DFT results

Ni2ZrGe2 [I4/mmm], aluminum substitutional on germanium (Al_Ge), on 1 of 10 sublattice sites
functional: r²SCAN+rVV10+SOC
remark: doubtful: it includes the strain energy of another functional's geometry
substitutional energy: 0.20 eV

FeRh2S4 [I41/amd], neutral Rh vacancy, 28-atom cell, from the pure elements
functional: r2SCAN
formation energy: 1.74 eV